DFT results

| compound | symmetry | system | functional | remark | on-site force constant along the stiffest axis (all other atoms fixed) [eV/Å²] | on-site force constant along the intermediate principal axis (all other atoms fixed) [eV/Å²] | on-site force constant along the softest direction (all other atoms fixed) [eV/Å²] |
|---|---|---|---|---|---|---|---|
| low quartz (SiO₂) | - | tin-carbon pair (Sn_Si–C_Si), charge 0, C1 symmetry, atom: the defect's C, with 4 O as neighbours | r2SCAN | the structure may be metastable in r2SCAN | 40.7 | 39.6 | 36.9 |
| 4H-SiC | - | carbon-phosphorus pair (Cᵢ–P_Si), 4H polytype, charge 0, Cs symmetry, atom: the defect's P, with 4 C as neighbours | r2SCAN | - | 46.3 | 28.9 | 28.3 |
| monoclinic HfO2 | P21/c | C on O's site next to Zr on Hf's site, charge +3, at a 3-fold site of O, C1 symmetry, atom: the defect's C, with 2 O, 2 Hf and 1 Zr as neighbours | r2SCAN | - | 31.4 | 26.8 | 10.3 |
| β-Si₃N₄ | No. 176 | phosphorus-carbon pair (P_Si–C_N), charge 0, C1 symmetry, atom: the defect's P, with 1 C and 3 N as neighbours | r2SCAN | - | 52.0 | 39.6 | 34.4 |